Calculated properties

## NeIr4P12 in Im-3, cubic
DFT-r2SCAN results
shear modulus: 131 GPa
Young modulus: 318 GPa

## intermetallic La6TlPb in Fm-3m, cubic
DFT-r2SCAN results
largest atomic magnetic moment: 0.21 Bohr magnetons
saturation magnetization: 0.08 T
abs(P(E_F)): 1 %
energy by which FM order is favored over the best competing order: 6 meV per magnetic atom

## La7Sn2Sb5 (lanthanum tin antimonide) in I4/mmm, tetragonal
r2SCAN+rVV10 results
magnetization M: 0.00 μB per atom

## LuZrO3I in C2/m, monoclinic
optB86b-vdW results
density: 6.83 g/cm^3
formation energy with respect to competing phases: 76 meV atom⁻¹